PBEsol run on Ru4Ir3 in P3m1, +0.75% uniaxial strain along [11-20] finished: mean ε_trans = -0.180 %
PBE+D3(BJ) run on S3 Se3 Sn2 V1 in P3m1, -2.4% strain applied along the [1-100] axis finished: mean ε_trans = 0.769 %
PBE run on TiRuO4 in P-421m, +0.5% uniaxial strain along [001] finished: mean ε_trans = -0.183 %
PBEsol run on RbKS3 in Cmc21, +3% uniaxial strain along [001] finished: mean ε_trans = -0.703 %
PBEsol run on Co1 Mn1 Ni3 Pd3 in P-4m2, +2% strain applied along the [001] axis finished: mean ε_trans = -0.710 %
PBE run on Mg3SSeTe in P3m1, +1% uniaxial strain along [11-20] finished: mean ε_trans = -0.326 %
PBEsol run on ordered Sc0.5In0.25Al0.25N in P4/mmm, -0.5% strain applied along the [001] axis finished: mean ε_trans = 0.126 %
PBE run on Cu2InScO4 in P-31m, -1.5% uniaxial strain along [0001] finished: mean ε_trans = 0.613 %
PBE run on Nb1 O6 Ru1 Sr2 in P4/mmm, +2% strain applied along the [110] axis finished: mean ε_trans = -0.591 %
PBE run on C3 Mo2 Ta1 in P-6m2, +0.8% strain applied along the [0001] axis finished: mean ε_trans = -0.157 %
PBEsol run on Fe1 Li2 Ni3 O8 in R-3m, -1.5% strain applied along the [0001] axis (remark: doubtful) finished: mean ε_trans = 0.419 %
PBEsol run on Al1 O3 Sc1 in R32, +1% strain applied along the [0001] axis finished: mean ε_trans = -0.237 %
PBE run on H1 I1 Na1 Rb1 in P4mm, +1% strain applied along the [001] axis finished: mean ε_trans = -0.151 %
PBE run on 8H-ZnS in P63mc, +3% strain applied along the [0001] axis finished: mean ε_trans = -0.642 %
PBE run on MgCo7O8 in P3m1, +1.5% uniaxial strain along [0001] (remark: not the ground state) finished: mean ε_trans = -0.513 %
PBEsol run on Sc1 Se2 Tl1 in R-3m, -1.2% strain applied along the [0001] axis finished: mean ε_trans = 0.374 %
PBEsol run on ordered HgS0.5Te0.5 in P-4m2, +1% strain applied along the [001] axis finished: mean ε_trans = -0.413 %
PBE run on ordered InGa0.5Al0.5O3 in P-6m2, +2% strain applied along the [0001] axis finished: mean ε_trans = -0.555 %
PBE+D3(BJ) run on ordered W0.25Mo0.75S1.75Se0.25 in P3m1, -4.5% strain applied along the [1-100] axis finished: mean ε_trans = 0.865 %
PBEsol run on Al1 Ga2 In3 N6 in P3m1, +3% strain applied along the [11-20] axis finished: mean ε_trans = -0.850 %
PBE run on ordered Ta0.75Nb0.25Ru in I4/mmm, +3.6% strain applied along the [001] axis finished: mean ε_trans = -1.148 %
PBEsol run on Zr3P2S3 in P-62m, -1% uniaxial strain along [0001] finished: mean ε_trans = 0.124 %
PBE run on Al7 As6 P1 in R3m, +2.4% strain applied along the [0001] axis finished: mean ε_trans = -0.442 %
PBEsol run on ordered Ge0.2Si0.8C in I-4m2, -2.4% strain applied along the [110] axis finished: mean ε_trans = 0.665 %
PBEsol run on C1 Hf2 N1 in R-3m, +1.5% strain applied along the [0001] axis finished: mean ε_trans = -0.336 %
PBEsol run on Cd8S3Te5 in P3m1, +2% uniaxial strain along [0001] finished: mean ε_trans = -0.620 %
PBEsol run on Ba3 Mn2 O8 in R-3m, +1.5% strain applied along the [0001] axis finished: mean ε_trans = -0.484 %
PBE run on defect chalcopyrite CdGa2Te4 in I-4, +0.75% uniaxial strain along [001] finished: mean ε_trans = -0.286 %
PBEsol run on ordered Cd0.5Zn0.5S in P3m1, +2% strain applied along the [0001] axis finished: mean ε_trans = -0.613 %
r2SCAN run on Ag1 Cl2 Li1 in R-3m, -3% strain applied along the [0001] axis finished: mean ε_trans = 1.260 %
PBE run on stannite-type Cu2FeGeS4, -1.6% strain applied along the [001] axis (remark: not the ground state) finished: mean ε_trans = 0.578 %
PBEsol run on Mn6 O1 in P-31m, +1% strain applied along the [0001] axis finished: mean ε_trans = -0.377 %